First-principles data

## Cs3OCl in Pnma, No. 62
r2SCAN+rVV10 results
mean Cs on-site force constant: 37 N/m
mean O on-site force constant: 44 N/m
mean Cl on-site force constant: 25 N/m

## PtFeNa4O6 in C2, No. 5
r2SCAN+U results
mean Na on-site force constant: 81 N/m
mean Fe on-site force constant: 182 N/m
mean Pt on-site force constant: 613 N/m
mean O on-site force constant: 163 N/m

## Nb2La3N6 in I4/mmm, No. 139
r2SCAN meta-GGA results
mean La on-site force constant: 137 N/m
mean Nb on-site force constant: 384 N/m
mean N on-site force constant: 173 N/m

## 2H-CoAgO2
r2SCAN+U results
mean Ag on-site force constant: 158 N/m
mean Co on-site force constant: 501 N/m
mean O on-site force constant: 281 N/m